DFT results

gaseous Co(iPr-amd)3 (iPr-amd: N,N'-diisopropylacetamidinato) was studied in ωB97M(2)//PBE0-D3(BJ), where its E(S = 1) − E(S = 0) equals 100.7 kJ mol⁻¹.